First-principles data

[PBEsol] β-Si₃N₄(0001) with 6.0 NH₂/nm² and 6.0 NH/nm², band of the twist of NH2 bonded to Hf and Si (mixed with the wag of NH2 bonded to Hf and Si; the higher in wavenumber of 2 such; one mode per cell) at the reacting site after the step N-HfCl(NH2)2* + NH3 → N-Hf(NH2)3* + HCl (earlier: HfCl4 binds at N-H and loses Cl as HCl, then NH3 replaces the grafted group's Cl with NH2, releasing HCl (twice)), 1.5 nm² surface cell (remark: not checked against measurements; the product may have lower forms; rough, from few k-points): total in-plane IR intensity per cell (both components added) = 56 km/mol
[rev-vdW-DF2] hydroxylated (101) face of α-cristobalite SiO₂ with 4.9 OH nm⁻² present as single silanols, band of the antisymmetric deformation of CH3 bonded to Ga (4 modes per cell) at the reacting site after the step O-SiMe3* + GaMe3 → O-GaMe2* + SiMe4 (earlier: SiMe3(NMe2) binds at O-H and loses NMe2 as HNMe2), 1.6 nm² surface cell (remark: not checked against measurements; the product may have lower forms): infrared intensity per cell for polarization perpendicular to the surface = 4.0 km/mol
[r2SCAN+rVV10] bare Si(001)-2×1, band of the wag of GeH2 bonded to two Ge (one mode per cell) at the reacting site after the step Ge2H6(g) → Ge2H5* + H* (at the two atoms of one dimer (bare Si and bare Ge)), 2.4 nm² surface cell (remark: not checked against measurements; the product may have lower forms): infrared intensity per cell for polarization perpendicular to the surface = 4.6 km/mol